Formula; Case; Functional; Remark; Result
amorphous MoO3 with 4.1 OH per nm² (a model of molybdenum's native oxide); "reaction O-H* + MoO2Cl2 → O-MoO2Cl* + HCl at a full inhibitor layer of 3-hexyne (bound by hexyne + H* → C6H11*; 2.7 per nm²), 1.46 nm² cell, gas at 10 Pa"; transition-state theory on rev-vdW-DF2//r2SCAN+rVV10; "not checked against measurements; from a constrained structure, not a true saddle; one patch of a glass that a learned potential made; the products lie above the transition state; with estimated vibrations"; "Ea(from adsorbed state, 400 °C) in the Arrhenius rate law 0.82 eV; log10 of the forward rate constant from the adsorbed state (s⁻¹) at 400 °C 7.1; lg of the reactive collision probability at the surface at 400 °C -7.2"
amorphous SiO2 with 4.1 OH per 100 Å² of surface; "reaction O-[C5H13O2Si]* + HfCp2Me2 → O-Hf(C5H5)2Me* + [C5H13O2Si]Me (HfCp2Me2 = bis(cyclopentadienyl)dimethylhafnium) at a full inhibitor layer of trimethoxy(propyl)silane (bound by Si(nPr)(OMe)3 + H* → SiC5H13O2* + CH4O; 2.8 per nm²), 1.45 nm² surface unit cell, gas-phase pressure of 10 Pa"; transition-state theory on r2SCAN+rVV10; "not checked against measurements; from a constrained structure, not a true saddle; one patch of a glass that a learned potential made; the slab has a lower form; with estimated vibrations"; "Ea(from adsorbed state, 250 °C) in the Arrhenius rate law 3.17 eV; log10(A / s⁻¹) for the reaction from the adsorbed state at 250 °C 12.1; log10 of the forward rate constant from the adsorbed state (s⁻¹) at 250 °C -18.5; lg of the reactive collision probability at the surface at 250 °C -31.7"
TiN(111) capped by 1 ML O in the next-layer N positions, with one in three O bearing H; reaction OH* + Hacac → acac* + H2O (Hacac = acetylacetone (enol)), 0.93 nm² surface unit cell, gas-phase pressure of 10 Pa; transition-state theory on rev-vdW-DF2//r2SCAN+rVV10; "this method missed its lab check on sticking probabilities; a higher saddle may lie on the way"; "Ea(from adsorbed state, 250 °C) in the Arrhenius rate law 3.03 eV; log10 of the forward rate constant from the adsorbed state (s⁻¹) at 250 °C -15.9; log10 of the reverse rate constant in s⁻¹ at 250 °C -6.2; lg of the reactive collision probability at the surface at 250 °C -25.7"
a-Si2N2O (NH2: 1.7 nm⁻², OH: 3.4 nm⁻², NH: 3.4 nm⁻²); "reaction O-H* + MoO2Cl2 → O-MoO2Cl* + HCl at a full inhibitor layer of (dimethylamino)trimethylsilane (bound by SiMe3(NMe2) + H* → SiC3H9* + C2H7N; 2.5 per nm²), 1.18 nm² surface unit cell, gas-phase pressure of 10 Pa"; transition-state theory on HSE06-D3(BJ)//r2SCAN+rVV10; "not checked against measurements; its edge-sharing tetrahedra may be unusually reactive; one patch of a glass that a learned potential made; the slab has a lower form; with estimated vibrations"; "Ea(from adsorbed state, 400 °C) in the Arrhenius rate law 1.25 eV; log10 of the forward rate constant from the adsorbed state (s⁻¹) at 400 °C 1.7; log10 of the reverse rate constant in s⁻¹ at 400 °C 11.9; lg of the reactive collision probability at the surface at 400 °C -11.6"
clean W(110) surface; "reaction MoOF4 → MoF4* + O* at a full inhibitor layer of aniline (bound by aniline → C6H6N* + ½ H2; 2.0 per nm²), 1.48 nm² surface unit cell, gas-phase pressure of 10 Pa"; transition-state theory on r2SCAN+rVV10; "not checked against measurements; with estimated vibrations"; "Ea(from adsorbed state, 400 °C) in the Arrhenius rate law 0.04 eV; log10(A / s⁻¹) for the reaction from the adsorbed state at 400 °C 13.2; log10 of the forward rate constant from the adsorbed state (s⁻¹) at 400 °C 13.0; log10 of the reverse rate constant in s⁻¹ at 400 °C 7.5; lg of the reactive collision probability at the surface at 400 °C 0.0"
clean Ru(0001) surface; "reaction Hf(NMe2)4 → C8H23HfN4* + H* (by C-H scission; Hf(NMe2)4 = tetrakis(dimethylamido)hafnium) at a full inhibitor layer of 1,3-dimethylimidazol-2-ylidene (bound by IMe → C5H7N2* + ½ H2; 3.8 per nm²), less one molecule per cell,, 1.57 nm² surface unit cell, gas-phase pressure of 10 Pa"; transition-state theory on optB88-vdW//r2SCAN+rVV10; "not checked against measurements; with estimated vibrations"; "Ea(from adsorbed state, 250 °C) in the Arrhenius rate law 1.28 eV; log10 of the forward rate constant from the adsorbed state (s⁻¹) at 250 °C -3.7; log10 of the reverse rate constant in s⁻¹ at 250 °C 4.8; lg of the reactive collision probability at the surface at 250 °C -12.1"
clean Cu(111) surface; "reaction BuPO3H2 → O2P(OH)Bu* + H* (by O-H scission; BuPO3H2 = butylphosphonic acid), 1.48 nm² surface unit cell, gas-phase pressure of 10 Pa"; transition-state theory on rev-vdW-DF2//r2SCAN+rVV10; this method missed its lab check on sticking probabilities; "Ea(from adsorbed state, 250 °C) in the Arrhenius rate law 0.53 eV; log10 of the forward rate constant from the adsorbed state (s⁻¹) at 250 °C 8.0; log10 of the reverse rate constant in s⁻¹ at 250 °C 5.9; lg of the reactive collision probability at the surface at 250 °C -1.2"
amorphous HfO2 with 6.7 OH per nm²; reaction O-H* + AlMe2(OiPr) → O-AlMe2* + iPrOH (AlMe2(OiPr) = isopropoxodimethylaluminium), 1.19 nm² cell, gas at 10 Pa; transition-state theory on rev-vdW-DF2//r2SCAN+rVV10; "this method missed its lab check on sticking probabilities; includes a rearrangement of the surface; one patch of a glass that a learned potential made"; "Ea(from adsorbed state, 250 °C) in the Arrhenius rate law 0.19 eV; log10 of the forward rate constant from the adsorbed state (s⁻¹) at 250 °C 11.0"
amorphous Si3N4 with 4.3×10¹⁴ cm⁻² NH2 and 4.3×10¹⁴ cm⁻² NH; reaction N-H* + Ru(C6H6)(chd) → N-Ru(C6H6)(chd·H)* (Ru(C6H6)(chd) = (benzene)(1,3-cyclohexadiene)ruthenium), 1.16 nm² surface unit cell, gas-phase pressure of 10 Pa; transition-state theory on ωB97M-V//r2SCAN+rVV10; "r2SCAN+rVV10 missed its lab check on sticking probabilities; a lower path may exist; its edge-sharing tetrahedra may be unusually reactive; one patch of a glass that a learned potential made; other bonds change too; the slab has a lower form"; "Ea(from adsorbed state, 250 °C) in the Arrhenius rate law 2.15 eV; log10 of the forward rate constant from the adsorbed state (s⁻¹) at 250 °C -7.4; log10 of the reverse rate constant in s⁻¹ at 250 °C 4.4; log10 of the forward rate per site in s⁻¹ at 250 °C, ignoring the reverse reaction -12.2"
amorphous TiO2 with 4.1 OH per 100 Å² of surface; "reaction [C4H9O3P]H* + Ru(EtCp)2 → [C4H9O3P]Ru(EtCp)* + EtCpH (Ru(EtCp)2 = bis(ethylcyclopentadienyl)ruthenium) at a full inhibitor layer of butylphosphonic acid (bound by BuPO3H2 + OH* → PC4H10O3* + H2O; 3.4 per nm²), 1.46 nm² surface unit cell, gas-phase pressure of 10 Pa"; transition-state theory on rev-vdW-DF2//r2SCAN+rVV10; "not checked against measurements; one patch of a glass that a learned potential made; with estimated vibrations"; "Ea(from adsorbed state, 250 °C) in the Arrhenius rate law 2.70 eV; log10 of the forward rate constant from the adsorbed state (s⁻¹) at 250 °C -13.3; log10 of the reverse rate constant in s⁻¹ at 250 °C -1.0; activation energy from the local Arrhenius slope for gaseous product desorption at 250 °C 1.32 eV; log10 of the desorption rate constant of the gaseous product in s⁻¹ at 250 °C 3.4; lg of the reactive collision probability at the surface at 250 °C -24.8"
Ge(100) (2×1) reconstructed surface with every dimer atom capped by one H; reaction Ge-H* + SiH4 → Ge-SiH3* + H2, 1.28 nm² surface unit cell, gas-phase pressure of 10 Pa; transition-state theory on HSE06-D3(BJ)//r2SCAN+rVV10; "r2SCAN+rVV10 missed its lab check on sticking probabilities; other bonds change too"; "Ea(from adsorbed state, 250 °C) in the Arrhenius rate law 1.80 eV; log10 of the forward rate constant from the adsorbed state (s⁻¹) at 250 °C -5.6; log10 of the reverse rate constant in s⁻¹ at 250 °C -9.8; lg of the reactive collision probability at the surface at 250 °C -17.4"
amorphous InGaZnO4 with 6.9 OH per 100 Å² of surface; "reaction [C4H9S]* + Hf(NMe2)4 → NMe2* + [C4H9S]Hf(NMe2)3 (Hf(NMe2)4 = tetrakis(dimethylamido)hafnium) at a full inhibitor layer of butanethiol (bound by BuSH + OH* → C4H9S* + H2O; 5.2 per nm²), 1.16 nm² surface unit cell, gas-phase pressure of 10 Pa"; transition-state theory on rev-vdW-DF2//r2SCAN+rVV10; "not checked against measurements; a higher saddle may lie on the way; from a constrained structure, not a true saddle; one patch of a glass that a learned potential made; the slab has a lower form; with estimated vibrations"; "Ea(from adsorbed state, 250 °C) in the Arrhenius rate law 2.50 eV; log10 of the forward rate constant from the adsorbed state (s⁻¹) at 250 °C -14.5; log10 of the reverse rate constant in s⁻¹ at 250 °C -1.9; lg of the reactive collision probability at the surface at 250 °C -28.3"
amorphous Al2O3 with 7.2 OH per nm²; "reaction [C6H5N]H* + MoCp2H2 → [C6H5N]MoH(C5H5)2* + H2 (MoCp2H2 = bis(cyclopentadienyl)dihydridomolybdenum) at a full inhibitor layer of aniline (bound by aniline + OH* → C6H6N* + H2O; 4.5 per nm²), 1.11 nm² cell, gas at 10 Pa"; transition-state theory on HSE06-D3(BJ)//r2SCAN+rVV10; "not checked against measurements; from a constrained structure, not a true saddle; one patch of a glass that a learned potential made; the slab has a lower form; with estimated vibrations"; "Ea(from adsorbed state, 250 °C) in the Arrhenius rate law 6.52 eV; log10 of the forward rate constant from the adsorbed state (s⁻¹) at 250 °C -50.6; lg of the reactive collision probability at the surface at 250 °C -63.4"
amorphous Ta2O5 with 4.7 OH per 100 Å² of surface; reaction O-H* + MoOCl4 → O-MoOCl3* + HCl, 1.27 nm² surface unit cell, gas-phase pressure of 10 Pa; transition-state theory on rev-vdW-DF2//r2SCAN+rVV10; "this method missed its lab check on sticking probabilities; a lower path may exist; a proton moves first, over the path's highest saddle; includes a surface proton's move; one patch of a glass that a learned potential made; other bonds change too; the slab has a lower form"; "Ea(from adsorbed state, 250 °C) in the Arrhenius rate law 0.19 eV; log10 of the forward rate constant from the adsorbed state (s⁻¹) at 250 °C 10.8"
clean Mo(110) surface; "reaction [C4H9O3P]H* + Hf(NMe2)4 → [C4H9O3P]Hf(NMe2)3* + HNMe2 (Hf(NMe2)4 = tetrakis(dimethylamido)hafnium) at a full inhibitor layer of butylphosphonic acid (bound by BuPO3H2 → PC4H10O3* + ½ H2; 5.9 per nm²), 1.54 nm² surface unit cell, gas-phase pressure of 10 Pa"; transition-state theory on optB88-vdW//r2SCAN+rVV10; "not checked against measurements; from a constrained structure, not a true saddle; with estimated vibrations"; "Ea(from adsorbed state, 250 °C) in the Arrhenius rate law 5.38 eV; log10 of the forward rate constant from the adsorbed state (s⁻¹) at 250 °C -42.7; lg of the reactive collision probability at the surface at 250 °C -55.8"
Si(100)-(2×1) surface with one OH and one H per dimer and all OH groups aligned on one side of the row; "reaction Si-H* + Ru(EtCp)2 → Si-Ru(EtCp)* + EtCpH (Ru(EtCp)2 = bis(ethylcyclopentadienyl)ruthenium) at a full inhibitor layer of (dimethylamino)trimethylsilane (bound by SiMe3(NMe2) + H* → SiC3H9* + C2H7N; 3.4 per nm²), less one molecule per cell,, 1.18 nm² surface unit cell, gas-phase pressure of 10 Pa"; transition-state theory on rev-vdW-DF2//r2SCAN+rVV10; "not checked against measurements; with estimated vibrations"; "Ea(from adsorbed state, 250 °C) in the Arrhenius rate law 3.45 eV; log10 of the forward rate constant from the adsorbed state (s⁻¹) at 250 °C -22.1; log10 of the reverse rate constant in s⁻¹ at 250 °C 3.6; lg of the reactive collision probability at the surface at 250 °C -33.0"